formula, symmetry, case, method, remark, result
cubic Y2O3, -, "N_O-V_Y pair, charge +1, C1 symmetry, local vibrational mode: the 2nd highest of 3 found about its light atoms, an asymmetric O-N-O stretch", RPBE at r2SCAN's lattice, "its lab check passed, but had no case like this; the defect has a further local mode, which wasn't calculated", ν_harm 814 cm-1
I transfer to the surface (AlI3* → AlI2* + I*) on the Al-terminated Al3Ta(110) slab with a preadsorbed Br layer of 7.2 atoms nm⁻², -, A = 1.4 nm², r2SCAN+rVV10//rev-vdW-DF2, the same calculation in rev-vdW-DF2 missed its lab check on clean surfaces' barriers; the surface itself rearranges; the layer rearranges into a lower form than its reference; an adsorbed state may be short-lived; the layer has a lower arrangement that the search missed; counts from the reactant's rearranged layer; may include a further rebuilding of the surface, reaction barrier measured from the adsorbed reactant 0.93 eV
vitreous Na2Si2O5, -, "reaction Na-O + H2 → Na-H + H-O of one molecule with one Na-O bond, at one 2.34 Å bond picked for a low transition state and for a low product, with the attacked Na bonded to 4 O, and the leaving O to 1 Si and 3 Na at angles of 101°, 104° and 135° to the bond", transition-state theory on r2SCAN+rVV10, not checked against measurements; a learned potential made the glass; other bonds change too; the attacked bond doesn't fully break; no tunnelling or back reaction, "log10 of the attempt frequency in s⁻¹ at 25 °C, including the zero-point energy factor 11.5; log10 of the attempt frequency in s⁻¹ at 400 °C, including the zero-point energy factor 11.7; log10 of the attempt frequency in s⁻¹ at 900 °C, including the zero-point energy factor 11.7"
NbAs, I41md, "free-standing 0.68 nm thick (112) film, 6 atomic layers, unlike faces with the top one Nb-terminated, with 3.2 O atoms/nm² adsorbed in an ordered layer on the top face, 300 K, current along [11-1]", RPBE on rescaled r2SCAN geometries, not checked against measurements; functionals differ widely on its moments; another spin state competes; for the clean film: very sensitive to the Fermi level, ballistic conductance normalized to the clean-film value in the same crystallographic direction 1.88
amorphous indium gallium zinc oxide with an atomic ratio of In:Ga:Zn = 1:4:1, -, "O atom (bonded to 1 Ga and 3 Zn; to 1 Ga and 2 Zn without the defect; 2.59 Å from the defect) at an O vacancy holding two H (charge 0; as two H on metals; the missing O was bonded to 1 In, 1 Ga and 1 Zn; nearest metals Zn at 2.1 Å, Ga at 2.2 Å, In at 2.6 Å, Ga at 2.8 Å and Zn at 3.1 Å)", LAK on r2SCAN geometries, such values missed their lab check; a learned potential made the glass, nuclear quadrupole coupling constant C_Q of ¹⁷O -2.36 MHz
Hf on Si's site near the interface of monoclinic HfO2(001) on amorphous SiO2, -, "at a depth of 1.6 Å in amorphous SiO2 from interface 2, 4-fold coordinated by O", HISS, one site in one model; includes a wider rearrangement of the stack; not converged with the cell's size; the same calculation in HSE06 missed its lab check, "disproportionation energy U_eff for 2 D^q → D^(q+1) + D^(q−1), q = -1 0.27 eV"
"CO adsorbed on bare tetragonal W2N(001), of the β-Mo2N type", -, "coverage 0.68 per nm², intact", rev-vdW-DF2, "the same calculation in r2SCAN+rVV10 missed its lab check; the surface is metastable, as it has a lower form", binding energy to the surface (negative if bound) -2.00 eV
atomic H adsorbed on Ru(10-15) precovered with 1.8 dmpd per nm², -, "1.69 nm² cell, dmpd: 2,4-dimethylpentadienyl", optB88-vdW//rev-vdW-DF2, the same calculation in rev-vdW-DF2 missed its lab check on clean surfaces; the clean surface's cell may differ in width, coverage-induced change in adsorption energy from the clean surface (positive if weaker) -0.06 eV
CuZn, Pm-3m, "sheared along [1-11] on (110), cell otherwise free to relax", r2SCAN meta-GGA, -, normal strain ε_n across the shear plane at γ = 1.4% 0.0 %; normal strain ε_n across the shear plane at γ = 3.5% 0.2 %; normal strain ε_n across the shear plane at γ = 4.4% 0.4 %; normal strain ε_n across the shear plane at γ = 5.2% 0.5 %; normal strain ε_n across the shear plane at γ = 5.7% 0.6 %; normal strain ε_n across the shear plane at γ = 6.1% 0.7 %
Q³ α-cristobalite SiO2(101) surface (4.9 SiOH nm⁻²), -, "band of the Si-O stretch of OH bonded to Si (one mode per cell) at the reacting site after the step O-H* + InMe3 → O-InMe2* + CH4, simulation cell of 1.6 nm²", rev-vdW-DF2, such values missed their lab check in r2SCAN+rVV10; the product may have lower forms, ν̃_harm 894 cm-1
a-Ga-Zn-O (cation ratio Ga:Zn = 1:5), -, "O atom (neighbours Ga at 1.84 Å (which has 4 O), Zn at 1.94 Å (4 O), Zn at 2.08 Å (5 O), Zn at 2.32 Å (5 O)), no defects, quench #3, broadening = 1 eV, energy calibrated to expt. ZnO peak", r2SCAN with a full core hole, such values missed their lab check; a learned potential made the glass, "O K-edge onset energy (σ = 0.25 Mb) 531.97 eV; O K-edge XAS intensity-weighted average energy (IWAE, 528–548 eV) 538.40 eV; O K-edge NEXAFS peak position (1st of 2) 534.6 eV; energy of the 2nd of 2 peaks in the O K-edge XANES 538.8 eV"
Ni2Al3, P-3m1, "Au migration by the vacancy mechanism, on Ni's site, paired with a vacancy of Ni", RPBE on r2SCAN geometries, not checked against measurements, "vacancy–solute binding energy, positive for attraction 0.13 eV"
interstitial O near the interface of amorphous HfO2 on amorphous InGa3Zn2O8, -, "0.3 Å into the amorphous InGa3Zn2O8 from interface 1, bonded to 1 O + 2 Zn at charge +1, bonded to 2 Hf + 2 Zn at charge -2", HSE06 hybrid DFT, one site in one model; includes a wider rearrangement of the stack; this method missed its lab check, "disproportionation energy U_eff for 2 D^q → D^(q+1) + D^(q−1), q = -1 -0.81 eV"
the gas-phase protolysis TaH(CH3)2Cl2 + H2 → TaH2(CH3)Cl2 + CH4, -, -, PBE0-D3(BJ)//ωB97X-D3(BJ), the same calculation in ωB97M-V missed its lab check on activation energies, ΔH‡(298 K) relative to separated reactants on the singlet surface 76.8 kJ/mol
reaction of HF with VO(OH)2–OVO(OH)2 (model compound for V2O5) that cleaves the V–O linkage in aqueous solution, -, "pathway other than the lowest located, new ligand first coordinates at the metal center, 3 additional waters treated explicitly, 1 molar etchant", r2SCAN-D4/SMD//B3LYP-D4, "this method missed its lab check; the metal has fewer neighbors than in many solids, so may react far more easily than its film; the metal may hold too few waters; ωB97M-V's barriers on metals are below measured ones; forms with a further bridge, which can be much lower, were left out", maximum Gibbs energy rise from the reactants or any minimum to a later transition state at 25 °C 58.9 kJ/mol
the reactant complex of the gas-phase protolysis ZrF4 + (CH3)2NNH2 → Zr(CH3N(CH3)NH)F3 + HF, -, singlet, ωB97X-D3(BJ), -, r_H–F (bond formed during the reaction) 2.63 angstrom; Mayer bond order of the H–F bond formed in the reaction 0.00
the reaction Hf(N(CH3)2)3(NH2)(Cp)* + H* → Hf(N(CH3)2)2(NH2)(Cp)* + HN(CH3)2* on Hf/N-terminated HfN(100), -, -, r2SCAN+rVV10//rev-vdW-DF2, this method puts whole depositions too far uphill, "reaction energy relative to isolated adsorbed species, without coadsorbate interactions 0.09 eV"
a-In-Zn-O (cation ratio In:Zn = 2:1), -, "O atom (bonded to 3 In and 1 Zn; 3.55 Å from the defect) at an O vacancy (charge +2; the missing O was bonded to 2 In and 1 Zn; nearest metals In at 2.4 Å, Zn at 2.6 Å, In at 2.8 Å, In at 3.0 Å and In at 3.1 Å)", LAK on r2SCAN geometries, "such values missed their lab check; a learned potential made the glass; the sign means little, as η is near 1", nuclear quadrupole coupling constant C_Q of ¹⁷O -3.15 MHz
reaction Ir(C2H4)2Cp(g) + 16/5 N2H4(g) → Ir(s) + 32/5 HCN(g) + 9/2 H2(g) + 13/5 CH4(g), -, -, ωB97M(2) with measured sublimation enthalpies, the same calculation in ωB97M-V missed its lab check, heat of reaction at 298 K (ΔH) 2.07 eV
a shorted capacitor of tetragonal (P4mm) PbZr0.5Ti0.5O3 (001) between Pt(001) electrodes, -, "16 cation planes thick, ending in (Zr,Ti)O2 below and PbO above, ordered alloy, fcc Pt strained to fit the film, abrupt single-domain model", LDA on r2SCAN+rVV10 geometries, not checked against measurements, interface-averaged electron Schottky barrier in the up-polarized state minus that in the down-polarized state -0.11 eV; E_up − E_down per unit area -0.49 J/m²
gaseous IrO2Br2, -, name: dibromodioxoiridium, binary-encounter-Bethe (BEB) theory on G0W0 levels//ωB97X-D3(BJ), not checked against measurements, ⟨σ_ion v⟩ for Maxwellian electrons at kT_e = 2 eV 3.6e-16 m³/s; ⟨σ_ion v⟩ for Maxwellian electrons at kT_e = 3 eV 3.1e-15 m³/s; ⟨σ_ion v⟩ for Maxwellian electrons at kT_e = 5 eV 2.1e-14 m³/s; ⟨σ_ion v⟩ for Maxwellian electrons at kT_e = 10 eV 1.1e-13 m³/s
α-Al2O3(0001) bearing 15.3 bridging OH per nm² (hydroxylated), -, "reaction O-H* + SiMeCl3 → O-SiMeCl2* + HCl (first ligand exchange), simulation cell of area 1.37 nm²", transition-state theory on HSE06-D3(BJ)//r2SCAN+rVV10, r2SCAN+rVV10 missed its lab check on barriers, decadic logarithm of the rate of passage over the barrier (s⁻¹ per empty site) starting from gas at 1 Torr and 100 °C -5.1; decadic logarithm of the rate of passage over the barrier (s⁻¹ per empty site) starting from gas at 1 Torr and 200 °C -3.9; decadic logarithm of the rate of passage over the barrier (s⁻¹ per empty site) starting from gas at 1 Torr and 300 °C -3.1; decadic logarithm of the rate of passage over the barrier (s⁻¹ per empty site) starting from gas at 1 Torr and 400 °C -2.5; lg(k/s⁻¹) for passage over the barrier from the adsorbed state at 100 °C -1.2; lg(k/s⁻¹) for passage over the barrier from the adsorbed state at 200 °C 1.7
wurtzite-structure AlN containing 4.17 at.% boron and 4.17 at.% yttrium relative to total cations, -, "stress-free, single Al44B2Y2N48 special quasirandom structure, collective polarization reversal through the hexagonal-BN-like intermediate", r2SCAN+rVV10, -, V_TS per cation 19.80 Å3; c/a at the transition state 1.295; calculated energy gap (at the transition state) 3.32 eV
amorphous indium gallium zinc oxide with an atomic ratio of In:Ga:Zn = 5:1:3, -, "O atom (bonded to 2 In and 2 Zn; 3.62 Å from the defect) at an O vacancy (charge 0; the missing O was bonded to 2 In, 1 Ga and 1 Zn; nearest metals In at 1.7 Å, In at 1.9 Å, Zn at 2.6 Å, Ga at 3.2 Å and Ga at 3.3 Å)", LAK on r2SCAN geometries, such values missed their lab check; a learned potential made the glass, nuclear quadrupole coupling constant C_Q of ¹⁷O 2.53 MHz